First-principles data

With r2SCAN+rVV10, we obtain for the tantalum oxide Ta2O5 (space group Cmmm, No. 65) (remark: doubtful) a conduction-band effective mass of 0.42 mₑ.
With PBE, we obtain for GeSiS4 (space group I-4, No. 82) (+1.2% uniaxial strain along [110]) a conduction-band effective mass of 1.17 mₑ.